Computed values

At the PBEsol level, orthorhombic AlNaK<sub>2</sub>AsP [Ima2] (remark: doubtful: it includes the strain energy of another functional's geometry) shows an energy of mixing from K2NaAlAs2 and K2NaAlP2 in the Ibam structure of 1.051 meV/atom.